Calculated properties

When Hg₃Zn₂TeSe₄ (space group Imm2) is calculated with NEVPT2, the energy of Co²⁺'s ⁴T1(F) band is 0.697 eV and the energy of Co²⁺'s ⁴T1(P) band is 2.27 eV.